Simulation summary

Q: What does harmonic transition-state theory on r²SCAN+rVV10//rev-vdW-DF2 give for detachment of the CCHCHCHCH ring from Ir(cyclo[CCHCHCHCH])(C₂H₄)₂* on Ir(100), with the ring and Ir(C₂H₄)₂ both remaining adsorbed (remark: the same calculation in rev-vdW-DF2 missed its lab check on barriers; a bond is so stretched that an adsorbate may be little more than its pieces)?
A: The log10 of the site-normalized backward rate constant in s⁻¹ at unit coverages, 300 °C is 7.1.

Task: estimate the harmonic transition-state theory on rev-vdW-DF2 result for Ni(tmeda)Cl₂* + AlH(CH₃)₂* → Ni(tmeda)Cl* + AlH(CH₃)₂Cl* on NiAl(100) (Al-terminated) (tmeda: tetramethylethylenediamine) (remark: this method missed its lab check on barriers; a bond is so stretched that an adsorbate may be little more than its pieces; the barrier may be far too high, as the path may not begin at the reactant's lowest pose; only an estimate, as no saddle converged).
Answer: log10 of the site-normalized backward rate constant in s⁻¹ at unit coverages, 300 °C 8.7

Q: What does harmonic transition-state theory on r²SCAN+rVV10//rev-vdW-DF2 give for the fragmentation of surface-bound SiH₃SiHSiH₃ into SiH₃SiH and SiH₃ adsorbates on NiSi(010) (Ni and Si in the terminating layer, unit cell edges b < a < c) (remark: the same calculation in rev-vdW-DF2 missed its lab check on barriers; a pose with a barely broken bond is lower; the surface itself rearranges)?
A: The log10 of the site-normalized backward rate constant in s⁻¹ at unit coverages, 300 °C is 5.3.

Q: What does harmonic transition-state theory on rev-vdW-DF2 give for RhCl(PF₃)₂* + Si* -> Rh(PF₃)₂* + SiCl* on Rh (211) (remark: this method missed its lab check on barriers; a lower path, on which other bonds change too, may exist; the barrier may be far too high, as the path may not begin at the reactant's lowest pose)?
A: The log10 of the site-normalized backward rate constant in s⁻¹ at unit coverages, 300 °C is -3.0.

Q: What does harmonic transition-state theory on rev-vdW-DF2 give for the reaction SiH3SiH2SiH2* → SiH2SiH2* + SiH3* on Mo/Si-terminated tetragonal MoSi2(110) (remark: this method missed its lab check on barriers)?
A: The log10 of the site-normalized backward rate constant in s⁻¹ at unit coverages, 300 °C is 10.3.

Task: estimate the harmonic transition-state theory on rev-vdW-DF2 result for surface decomposition of SiHBr₂* to SiHBr* + Br* on the Si termination of tetragonal-phase WSi₂(112) (remark: this method missed its lab check on barriers; the surface itself rearranges; no saddle, as the path falls straight to the products).
Answer: log10 of the site-normalized backward rate constant in s⁻¹ at unit coverages, 300 °C 7.0

Task: estimate the harmonic transition-state theory on optB88-vdW//rev-vdW-DF2 result for the reaction Al(Cp)* → Al* + (Cp)* on Al/Ru-terminated RuAl(110) (remark: the same calculation in rev-vdW-DF2 missed its lab check on barriers).
Answer: log10 of the site-normalized backward rate constant in s⁻¹ at unit coverages, 300 °C 8.2 and reactive sticking coefficient at 300 °C (log10) 0.0

Q: What does harmonic transition-state theory on RPBE//rev-vdW-DF2 give for SiH₄* dissociation to SiH₃* + H* on the (101̄2) face of Si-terminated TaSi₂ carrying 3.9 N(CH₃)₂ per nm² (surface cell area 1.53 nm²) (remark: the surface itself rearranges; the layer rearranges into a higher form than its reference, and a lower one may exist)?
A: The log10 of the site-normalized backward rate constant in s⁻¹ at unit coverages, 300 °C is 7.9.

Q: What does harmonic transition-state theory on r²SCAN+rVV10//rev-vdW-DF2 give for the reaction NH* + O* → OH* + N* on Al/Cu-terminated θ-CuAl2(101) (remark: the same calculation in rev-vdW-DF2 missed its lab check on barriers; the surface itself rearranges; a lower minimum than the products' lies just after the saddle)?
A: The log10 of the site-normalized backward rate constant in s⁻¹ at unit coverages, 300 °C is 6.6.

Task: estimate the harmonic transition-state theory on r²SCAN+rVV10//rev-vdW-DF2 result for the reaction Ru(chd)(CO)3* + O* → Ru(CO)3* + cyclo[CH(O)CH2CH2CHCHCH]* on Ru(10-11) (chd: 1,3-cyclohexadiene) (remark: the same calculation in rev-vdW-DF2 missed its lab check on barriers; a ligand is bound by another atom than usual; only an estimate, as no saddle converged).
Answer: log10 of the site-normalized backward rate constant in s⁻¹ at unit coverages, 300 °C -0.8